Calculations on an O atom (neighbours Ga at 1.92 Å (which has 5 O), Zn at 2.00 Å (4 O), In at 2.04 Å (5 O)) in amorphous indium gallium zinc oxide with an atomic ratio of In:Ga:Zn = 2:1:2 (melt-quench model no. 2, without defects, 1 eV smearing, energy calibration from the experimental ZnO peak position) with LAK with a full core hole on r2SCAN geometries (remark: not checked against measurements; a learned potential made the glass) yield an O K-edge XANES peak height (absolute cross section, peak 1 of 4) of 1.13 Mb, a cross section at the 2nd of 4 maxima in the O K-edge NEXAFS of 0.46 Mb, an oxygen K-edge X-ray absorption cross section at peak 3 of 4 of 0.47 Mb and an O K-edge NEXAFS peak height (absolute cross section, 4th of 4 peaks) of 0.52 Mb. Calculations on an O atom (of a hydroxyl; neighbours Ga at 1.92 Å (which has 4 O), Zn at 2.16 Å (5 O); H at 0.975 Å; 0.97 Å from the defect) at interstitial H (charge +1; as a hydroxyl; nearest metals Ga at 2.3 Å, Zn at 2.4 Å, Zn at 2.6 Å, In at 2.8 Å and In at 2.8 Å) in glassy InGaZnO4 (smeared by 1 eV, energy axis anchored to the peak position measured for ZnO) with r2SCAN with a full core hole (remark: not checked against measurements; a learned potential made the glass; includes a lasting rearrangement of the glass) yield an O K-edge XANES peak height (absolute cross section, peak 1 of 2) of 1.30 Mb and a cross section at the 2nd of 2 maxima in the O K-edge NEXAFS of 0.55 Mb. With r2SCAN with a full core hole, we obtain for an O atom (neighbours Ga at 1.86 Å (which has 4 O), Zn at 1.94 Å (4 O), In at 2.21 Å (5 O); 2.61 Å from the defect) at an O vacancy (charge +2; the missing O was bonded to 2 In and 2 Zn; nearest metals Zn at 2.4 Å, In at 2.4 Å, In at 2.4 Å, Zn at 2.9 Å and Zn at 3.4 Å) in amorphous indium gallium zinc oxide with an atomic ratio of In:Ga:Zn = 1:1:4 (smeared by 1 eV, energy axis anchored to the peak position measured for ZnO) (remark: not checked against measurements; a learned potential made the glass) an O K-edge XANES peak height (absolute cross section, peak 1 of 2) of 1.05 Mb and a cross section at the 2nd of 2 maxima in the O K-edge NEXAFS of 0.38 Mb. With r2SCAN with half a core hole, we obtain for an O atom (neighbours Zn at 2.00 Å (which has 4 O), In at 2.10 Å (5 O), In at 2.16 Å (6 O), In at 2.53 Å (6 O)) in amorphous indium gallium zinc oxide with an atomic ratio of In:Ga:Zn = 3:1:1 (melt-quench model no. 4, without defects, 1 eV smearing, energy calibration from the experimental ZnO peak position) (remark: not checked against measurements; a learned potential made the glass) an O K-edge XANES peak height (absolute cross section, peak 1 of 3) of 1.26 Mb, a cross section at the 2nd of 3 maxima in the O K-edge NEXAFS of 0.93 Mb and an oxygen K-edge X-ray absorption cross section at peak 3 of 3 of 0.59 Mb. Calculations on an O atom (neighbours Ga at 1.84 Å (which has 4 O), Ga at 1.91 Å (3 O), In at 2.16 Å (6 O); 3.09 Å from the defect) at an O vacancy (charge 0; the missing O was bonded to 2 In, 1 Ga and 1 Zn; nearest metals Ga at 1.7 Å, Zn at 1.7 Å, In at 2.5 Å, In at 3.0 Å and Ga at 3.5 Å) in amorphous indium gallium zinc oxide with an atomic ratio of In:Ga:Zn = 5:1:3 (smeared by 1 eV, energy axis anchored to the peak position measured for ZnO) with r2SCAN with half a core hole (remark: not checked against measurements; a learned potential made the glass) yield an O K-edge XANES peak height (absolute cross section, peak 1 of 3) of 1.04 Mb, a cross section at the 2nd of 3 maxima in the O K-edge NEXAFS of 1.20 Mb and an oxygen K-edge X-ray absorption cross section at peak 3 of 3 of 0.41 Mb. Calculations on an O atom (neighbours In at 2.10 Å (which has 6 O), In at 2.11 Å (5 O), Zn at 2.14 Å (4 O), In at 2.18 Å (4 O); 2.7 Å from the defect) at an O vacancy (charge 0; the missing O was bonded to 3 In and 1 Zn; nearest metals Zn at 1.9 Å, In at 2.0 Å, In at 2.1 Å, In at 2.3 Å and In at 3.7 Å) in amorphous In-Ga-Zn oxide (In:Ga:Zn = 4:1:1) (1 eV broadening, energy scale calibrated to ZnO's measured peak) with LAK with a full core hole on r2SCAN geometries (remark: not checked against measurements; a learned potential made the glass; it may ionize in a larger cell) yield an O K-edge XANES peak height (absolute cross section, peak 1 of 4) of 0.74 Mb, a cross section at the 2nd of 4 maxima in the O K-edge NEXAFS of 0.67 Mb, an oxygen K-edge X-ray absorption cross section at peak 3 of 4 of 0.58 Mb and an O K-edge NEXAFS peak height (absolute cross section, 4th of 4 peaks) of 0.47 Mb. Calculations on an O atom (neighbours In at 2.11 Å (which has 4 O), In at 2.19 Å (6 O), In at 2.27 Å (6 O), In at 2.45 Å (5 O); 2.59 Å from the defect) at an O vacancy (charge +2; the missing O was bonded to 3 In; nearest metals In at 2.3 Å, In at 2.5 Å, In at 2.6 Å, In at 2.6 Å and Ga at 3.5 Å) in a-In-Ga-O (cation ratio In:Ga = 3:1) (smeared by 1 eV, energy axis anchored to the peak position measured for ZnO) with r2SCAN with a full core hole (remark: not checked against measurements; a learned potential made the glass) yield an O K-edge XANES peak height (absolute cross section, peak 1 of 4) of 0.96 Mb, a cross section at the 2nd of 4 maxima in the O K-edge NEXAFS of 0.65 Mb, an oxygen K-edge X-ray absorption cross section at peak 3 of 4 of 0.64 Mb and an O K-edge NEXAFS peak height (absolute cross section, 4th of 4 peaks) of 0.59 Mb. Calculations on an O atom (neighbours Ga at 1.91 Å (which has 5 O), In at 2.05 Å (5 O), In at 2.25 Å (6 O), In at 2.36 Å (6 O)) in amorphous In-Ga-Zn oxide (In:Ga:Zn = 2:1:1) (defect-free, quenched sample 3, 1 eV broadening, energy scale calibrated to ZnO's measured peak) with r2SCAN with a full core hole (remark: not checked against measurements; a learned potential made the glass) yield an O K-edge XANES peak height (absolute cross section, peak 1 of 3) of 0.70 Mb, a cross section at the 2nd of 3 maxima in the O K-edge NEXAFS of 0.90 Mb and an oxygen K-edge X-ray absorption cross section at peak 3 of 3 of 0.40 Mb. Calculations on an O atom (neighbours In at 2.15 Å (which has 6 O), In at 2.17 Å (5 O), In at 2.22 Å (6 O), Zn at 2.34 Å (5 O)) in amorphous indium gallium zinc oxide with an atomic ratio of In:Ga:Zn = 5:1:6 (melt-quench model no. 1, without defects, 1 eV smearing, energy calibration from the experimental ZnO peak position) with LAK with a full core hole on r2SCAN geometries (remark: not checked against measurements; a learned potential made the glass) yield an O K-edge XANES peak height (absolute cross section, peak 1 of 4) of 1.01 Mb, a cross section at the 2nd of 4 maxima in the O K-edge NEXAFS of 0.62 Mb, an oxygen K-edge X-ray absorption cross section at peak 3 of 4 of 0.62 Mb and an O K-edge NEXAFS peak height (absolute cross section, 4th of 4 peaks) of 0.35 Mb. With r2SCAN with half a core hole, we obtain for an O atom (neighbours Zn at 1.97 Å (which has 5 O), In at 2.10 Å (6 O), Ga at 2.14 Å (5 O), In at 2.23 Å (6 O)) in amorphous indium gallium zinc oxide with an atomic ratio of In:Ga:Zn = 4:2:3 (melt-quench model no. 2, without defects, 1 eV smearing, energy calibration from the experimental ZnO peak position) (remark: not checked against measurements; a learned potential made the glass) an O K-edge XANES peak height (absolute cross section, peak 1 of 2) of 0.97 Mb and a cross section at the 2nd of 2 maxima in the O K-edge NEXAFS of 1.05 Mb. With r2SCAN with a full core hole, we obtain for an O atom (neighbours Ga at 1.90 Å (which has 4 O), Zn at 1.96 Å (3 O), Zn at 2.03 Å (5 O), Zn at 2.07 Å (3 O); 2.93 Å from the defect) at an O vacancy (charge 0; the missing O was bonded to 1 Ga and 3 Zn; nearest metals Ga at 1.6 Å, Zn at 1.6 Å, Zn at 1.9 Å, Zn at 2.5 Å and Zn at 3.3 Å) in amorphous indium gallium zinc oxide with an atomic ratio of In:Ga:Zn = 1:3:6 (smeared by 1 eV, energy axis anchored to the peak position measured for ZnO) (remark: not checked against measurements; a learned potential made the glass) an O K-edge XANES peak height (absolute cross section, peak 1 of 3) of 1.15 Mb, a cross section at the 2nd of 3 maxima in the O K-edge NEXAFS of 1.00 Mb and an oxygen K-edge X-ray absorption cross section at peak 3 of 3 of 0.58 Mb. With r2SCAN with a full core hole, we obtain for an O atom (neighbours Ga at 1.80 Å (which has 4 O), Zn at 1.96 Å (4 O), Zn at 1.96 Å (4 O)) in amorphous indium gallium zinc oxide with an atomic ratio of In:Ga:Zn = 1:1:2 (melt-quench model no. 2, without defects, 1 eV smearing, energy calibration from the experimental ZnO peak position) (remark: not checked against measurements; a learned potential made the glass) an O K-edge XANES peak height (absolute cross section, peak 1 of 3) of 1.10 Mb, a cross section at the 2nd of 3 maxima in the O K-edge NEXAFS of 0.99 Mb and an oxygen K-edge X-ray absorption cross section at peak 3 of 3 of 0.47 Mb.